Crystal, Symmetry, Case, Method, Result
rhombohedral CuLaSi₂, No. 166, -, vdW-DF3-opt1, density of states within about 0.2 eV of the Fermi energy 0.296 states/eV per atom; mean Fermi speed 5.023 10⁵ m/s
tetragonal Al₄Nb₂Y, No. 139, -, TPSS, density of states within about 0.2 eV of the Fermi energy 0.528 states/eV per atom
TiPt2Se5Te, Cm, at 3 GPa, BEEF-vdW, density of states within about 0.2 eV of the Fermi energy 0.207 states/eV per atom
D022 InPd₃, -, "uniaxial ε_[110] = +2.25%, ε_⊥ = 0", MVS, density of states within about 0.2 eV of the Fermi energy 0.354 states/eV per atom; mean Fermi speed 7.415 10⁵ m/s
hexagonal InPt₃, No. 194, -, MS-PBEl, density of states within about 0.2 eV of the Fermi energy 0.825 states/eV per atom
tetragonal AgZn₅, No. 123, in the unit cell of Au₅Ag, DFT (LDA), density of states within about 0.2 eV of the Fermi energy 0.345 states/eV per atom
hexagonal LaMg₃, No. 194, -, SCAN+rVV10, density of states within about 0.2 eV of the Fermi energy 0.908 states/eV per atom
orthorhombic ZrSc₂N₂, No. 71, -, DFT (LDA), density of states within about 0.2 eV of the Fermi energy 0.499 states/eV per atom
monoclinic Cu₃AgIr, No. 8, "ε_biax = +3.6% in the (001) plane, all other strains zero", r²SCAN+rVV10, density of states within about 0.2 eV of the Fermi energy 0.576 states/eV per atom
tetragonal Au₅Sc, No. 123, -, MS2, density of states within about 0.2 eV of the Fermi energy 0.360 states/eV per atom
HfMoS3Te, P3m1, -, DFT-r2SCAN, density of states within about 0.2 eV of the Fermi energy 0.186 states/eV per atom
orthorhombic Co₂MoTa₃, No. 42, -, DFT-PBEsol, density of states within about 0.2 eV of the Fermi energy 0.887 states/eV per atom
tetragonal SnInCa₂, No. 123, -, DFT (LDA), density of states within about 0.2 eV of the Fermi energy 0.348 states/eV per atom
monoclinic Lu₃YSb₂S₂, No. 8, -, DFT-PBEsol, density of states within about 0.2 eV of the Fermi energy 0.374 states/eV per atom; G_Hill 50.56 GPa; E_VRH 125.9 GPa; Poisson's ratio (Hill) 0.245; longitudinal wave velocity of the polycrystalline aggregate 4.247 km s⁻¹; aggregate shear-wave velocity V_S 2.467 km s⁻¹
tetragonal NiEuGe₃, No. 107, -, DFT-HSE06, density of states within about 0.2 eV of the Fermi energy 0.272 states/eV per atom; spin polarisation in the vicinity of the Fermi level 3.59 %; largest single-site spin moment (m_max) 6.923 μB
hexagonal Zr₃La, No. 187, -, HISS+SOC, density of states within about 0.2 eV of the Fermi energy 0.792 states/eV per atom; mean Fermi speed 3.271 10⁵ m/s
cubic Cu₃SbS₄, No. 215, "uniaxial ε_[111] = +2.4%, ε_⊥ = 0", r²SCAN+rVV10, density of states within about 0.2 eV of the Fermi energy 0.254 states/eV per atom
HfZr2S2Se2Te2, Cm, "+2.4% biaxial strain in the (001) plane, other dimensions held", rSCAN, density of states within about 0.2 eV of the Fermi energy 0.057 states/eV per atom
WFe4, I4/mmm, -, DFT-r2SCAN, density of states within about 0.2 eV of the Fermi energy 0.638 states/eV per atom; spin polarisation in the vicinity of the Fermi level 10.83 %; largest single-site spin moment (m_max) 2.780 μB
tetragonal Pd₂SrP₂, No. 139, -, LAK, density of states within about 0.2 eV of the Fermi energy 0.359 states/eV per atom
tetragonal HfGeS, No. 129, -, DFT (LDA), density of states within about 0.2 eV of the Fermi energy 0.151 states/eV per atom
hexagonal RhY₃Mg₃Si₂, No. 189, -, GAM, density of states within about 0.2 eV of the Fermi energy 0.540 states/eV per atom
orthorhombic InTi₂Hf, No. 47, -, DFT-HSE06, density of states within about 0.2 eV of the Fermi energy 0.816 states/eV per atom; mean Fermi speed 2.876 10⁵ m/s; G_Hill 53.26 GPa; E_VRH 137.1 GPa; Poisson's ratio (Hill) 0.287; longitudinal wave velocity of the polycrystalline aggregate 4.636 km s⁻¹
Sn5Si2C, Cmm2, -, MS-B86bl, density of states within about 0.2 eV of the Fermi energy 0.365 states/eV per atom
YIrAl4Si2, P4/mmm, -, HISS+SOC, density of states within about 0.2 eV of the Fermi energy 0.167 states/eV per atom
cubic GaNiMo₂, No. 216, in the unit cell of Fe₂NiGa, PBEsol+SOC, density of states within about 0.2 eV of the Fermi energy 0.947 states/eV per atom; largest single-site spin moment (m_max) 0.001 μB
tetragonal In₂Sc₄C, No. 139, in the unit cell of Sc₄In₂O, DFT-HSE06, density of states within about 0.2 eV of the Fermi energy 0.818 states/eV per atom
tetragonal CuMo₂Ti₃, No. 123, -, DFT (LDA), density of states within about 0.2 eV of the Fermi energy 1.065 states/eV per atom
monoclinic La₄CSeS₂, No. 10, in the unit cell of Y₄CSeS₂, DFT-PBEsol, density of states within about 0.2 eV of the Fermi energy 0.332 states/eV per atom
CSi3, R-3m, -, r²SCAN+rVV10, density of states within about 0.2 eV of the Fermi energy 0.179 states/eV per atom
rhombohedral YLaSeS, No. 160, -, DFT (LDA), density of states within about 0.2 eV of the Fermi energy 0.445 states/eV per atom; mean Fermi speed 5.240 10⁵ m/s
BaSrIr4Ge4, Cmmm, on the lattice of SrCaIr4Ge4, DFT-PBEsol, density of states within about 0.2 eV of the Fermi energy 0.282 states/eV per atom